Calculated properties

Ge dangling bond (backed by three Ge) with added H near the interface of nitrided GeO2 on Ge(001), Ge side of interface 1, d = 0.9 Å | r2SCAN (remark: one site in one model; this method missed its lab check) | Ge-H bond distance, charge state 0: 1.524 Å | harmonic Ge-H stretching-mode wavenumber (q = 0): 2129 1/cm | anharmonically corrected Ge-H stretching frequency, q = 0: 2056 1/cm | harmonic Ge-D stretching-mode wavenumber in the 0 charge state: 1516 1/cm | Ge-D local vibrational mode (LVM) frequency with anharmonic correction, charge state 0: 1479 1/cm